Calculated properties

Q: What does scalar-relativistic MP2 give for the Ca + Mn system (two neutral atoms in free space) (lowest electronic state found, head-on collision, by centre-of-mass energy) (remark: not checked against measurements; far from CCSD(T), as second order isn't enough)?
A: The distance of closest approach at 10 eV is 1.393 Å and the distance of closest approach at 30 eV is 1.158 Å.

Task: estimate the scalar-relativistic LDA result for the Mo + La system (two neutral atoms in free space) (lowest electronic state found, head-on collision, by centre-of-mass energy) (remark: not checked against measurements).
Answer: distance of closest approach at 1000 eV 0.709 Å and distance of closest approach at 3000 eV 0.512 Å

Q: What does scalar-relativistic Hartree-Fock give for an isolated pair of neutral Li and Zr atoms (lowest electronic state found, head-on collision, by centre-of-mass energy) (remark: not checked against measurements)?
A: The distance of closest approach at 1000 eV is 0.3112 Å and the distance of closest approach at 3000 eV is 0.1784 Å.

Q: What does scalar-relativistic LDA give for an isolated pair of neutral Tc and Ba atoms (lowest electronic state found, head-on collision, by centre-of-mass energy) (remark: not checked against measurements)?
A: The distance of closest approach at 1000 eV is 0.713 Å and the distance of closest approach at 3000 eV is 0.515 Å.

Q: What does scalar-relativistic MP2 give for the Ar + Tc system (two neutral atoms in free space) (lowest electronic state found, head-on collision, by centre-of-mass energy) (remark: not checked against measurements)?
A: The distance of closest approach at 1000 eV is 0.560 Å and the distance of closest approach at 3000 eV is 0.3833 Å.

Q: What does scalar-relativistic LDA give for an isolated pair of neutral S and Sc atoms (lowest electronic state found, head-on collision, by centre-of-mass energy) (remark: not checked against measurements)?
A: The distance of closest approach at 1 eV is 1.562 Å, the distance of closest approach at 3 eV is 1.514 Å, the distance of closest approach at 10 eV is 1.391 Å, the distance of closest approach at 30 eV is 1.186 Å, the distance of closest approach at 100 eV is 0.931 Å and the distance of closest approach at 300 eV is 0.697 Å.

Q: What does scalar-relativistic Hartree-Fock give for the Li + Cs system (two neutral atoms in free space) (lowest electronic state found, head-on collision, by centre-of-mass energy) (remark: not checked against measurements)?
A: The distance of closest approach at 1000 eV is 0.3454 Å and the distance of closest approach at 3000 eV is 0.2097 Å.

Q: What does scalar-relativistic MP2 give for an isolated pair of neutral Hf and Pt atoms (lowest electronic state found, head-on collision, by centre-of-mass energy) (remark: not checked against measurements)?
A: The distance of closest approach at 300 eV is 0.987 Å.